Crystal; System; Theory; Remark; Quadrupole coupling C_Q of ¹⁷O [MHz]; Field-gradient asymmetry η
amorphous InGaZnO4 (cooled at 270 K/ps); "O atom (bonded to 2 In, 1 Ga and 1 Zn; 2.78 Å from the defect) at an O vacancy holding one H (charge -1; as H on metal; the missing O was bonded to 1 In and 3 Zn; nearest metals In at 1.6 Å, In at 1.8 Å, Zn at 2.0 Å, Zn at 3.6 Å and In at 3.9 Å)"; r²SCAN; "such values missed their lab check; a learned potential made the glass; metals trap two of the electrons, and in HSE06 such forms are almost never as stable as charge +1; includes a lasting rearrangement of the glass; the sign means little, as η is near 1"; 3.42; 0.99